Computed values

Crystal & System & Functional & Remark & Result \\
\hline
Ru(OH) on Ru/Si-terminated RuSi(110) (CsCl prototype) & - & rev-vdW-DF2 & - & shortest bond from adsorbate Ru to surface Si 2.26 Å; shortest bond from adsorbate Ru to surface Ru 2.63 Å; Ru-O bond length within the adsorbate 1.88 Å; O-H bond length within the adsorbate 0.98 Å \\
O vacancy near the interfaces of Hf0.5Zr0.5O2 over SiO2 on Si(001) & 1.8 Å into the amorphous Hf0.5Zr0.5O2 from interface 3, the second interface of SiO2 with Hf0.5Zr0.5O2, at a site bonded to 1 Hf + 1 Si & HSE06 & one site in one model & net spin moment (charge state +1) 1 μB; shortest distance across the vacancy, Si-Hf (charge state +1) 4.42 Å; largest Hirshfeld spin of one atom, on Hf (charge state +1) 0.76 μB \\